Simulation summary

hydroxylated α-cristobalite SiO₂(101) (single silanols, 4.9 OH/nm²), C atom (in C12H34N4Zr; bonded to 2 H, N and C; one of 4 alike) of reacted Zr(NEtMe)4 (turned into C12H34N4Zr (with H2 from the slab, on O)), adsorbed at a surface density of 0.61 × 10¹⁴ per cm² by PBEsol ΔSCF on r²SCAN+rVV10 geometries (remark: its lab check passed, but had no case like this; other products may be lower) → carbon 1s ionisation energy referred to the adsorbate-free surface's vacuum level after calibration against a single measured line 291.72 eV